Computed values

Task: estimate the PET-OMat-S (machine-learned potential) result for Zn4Ir3 in #166.
Answer: elastic constant C44 31.87 GPa, Poisson's ratio (Hill average) 0.373, longitudinal speed of sound in a polycrystal 4.084 km/s, transverse speed of sound in a polycrystal 1.838 km/s and elastic Debye temperature 248.6 K

Task: estimate the PBEsol+DMFT result for V3NbCN3 in #156.
Answer: calculated band gap 0.00 eV

Q: What does mBEEF give for GaYO3 in #221?
A: The formation energy is -2.72 eV/atom.

Task: estimate the DFT (r2SCAN) result for Pt4Fe2SeS3 in #8.
Answer: volume 15.2 Å³/atom

Q: What does MS2 give for ZrBa2STe2Se in #71 (remark: doubtful: it includes the strain energy of another functional's geometry)?
A: The formation energy is -1.80 eV/atom.

Task: estimate the DFT-PBEsol result for Al3NiCoIrZr3 in #189.
Answer: density of states within about 0.4 eV of the Fermi level 0.526 states/eV per atom and energy relative to the P-6 order 0.481 meV/atom

Q: What does r2SCAN+D3(BJ) give for Ga6TeSe2S3 in P3m1?
A: The volume is 23.9 Å³/atom.

Task: estimate the DFT-PBEsol result for Hg3Cd4S2Se5 in #160.
Answer: formation energy -0.29 eV/atom